With r2SCAN shifted to the HSE06 gap, we obtain for NaAs [P2₁/c, No. 14] a refractive index at 589 nm at 18° to the c axis of 3.37, a refractive index at 589 nm in a direction 45° from the a axis of 3.47 and a refractive index at 589 nm for light polarized along b of 3.84.

With r2SCAN+rVV10, we obtain for BaPt(CN)4·4H2O [C2/c] a main component V_zz of the EFG tensor at Ba of 2.64 ×10²¹ V/m², a Ba-site field-gradient asymmetry parameter of 0.81, a modulus of the barium nuclear quadrupole coupling e²Qq/h of 15.1 MHz and a highest ν_NQR(Ba) of 8.33 MHz.

Calculations on HfTiAl [P63/mmc] with r2SCAN yield a L* (CIELAB colour) of 77, a color coordinate a* of 0.00, a colour coordinate b* of 1 and a colour coordinate C* (CIELAB) of 1.

With r2SCAN, we obtain for Ca₂ZnIn₂ [C2/m, No. 12] a nearest-neighbour bond length d(Zn–In) of 2.69 Å and a nearest-neighbour bond length d(Ca–In) of 3.26 Å.

Calculations on HoFe₂Si₂ [I4/mmm, No. 139] with r2SCAN yield a main component V_zz of the EFG tensor at Fe of -0.90 ×10²¹ V/m², a Fe-site field-gradient asymmetry parameter of 0.00, a main component V_zz of the EFG tensor at Si of 1.36 ×10²¹ V/m² and a Si-site field-gradient asymmetry parameter of 0.00.

Calculations on Mg3Ir2Si [Fd-3m] with r2SCAN yield a shear modulus G of 70.8 GPa, an elastic modulus of 180 GPa, a Poisson's ratio σ of 0.27, a density of 8.30 g/cc, a bulk modulus of 131 GPa and a universal anisotropy index A^U of 0.02.

With HSE06, we obtain for adolfpateraite (KUO₂(SO₄)(OH)·H₂O) a calculated direct band gap of 4.46 eV, a calculated E_g (with SOC) of 4.16 eV and a calculated minimum direct band gap with spin-orbit coupling of 4.16 eV.

With r2SCAN, we obtain for Mg₂Ag₃Al [Cmcm, No. 63] a modulus of the aluminum nuclear quadrupole coupling e²Qq/h of 0.244 MHz and a highest ν_NQR(Al) of 0.070 MHz.